Q: What does r2SCAN on r2SCAN+rVV10 geometries give for a free-standing (101) film of 5 cation layers cut from tetragonal (P42/nmc) HfO2 (indexed on a 3.6 × 3.6 × 5.2 Å cell, with 1 NH3 taken up on each face per 45 Å² cell) (remark: not checked against measurements; it may have no barrier to the lower form; sensitive to the arrangement of H; only metastable)?
A: The unsigned vacuum potential jump ΔV_vac between opposite faces is 0.00 eV.

Q: What does PBEsol on r2SCAN+rVV10 geometries give for a t-ZrO2 (001) slab in vacuum (P42/nmc, 4 cation layers) (top and bottom surfaces each with 2 H2O added per 26 Å², Miller indices of the 3.6 × 3.6 × 5.2 Å cell) (remark: not checked against measurements; the film left that phase as it relaxed, and what it became depends on the search; sensitive to the arrangement of H)?
A: The unsigned vacuum potential jump ΔV_vac between opposite faces is 0.01 eV.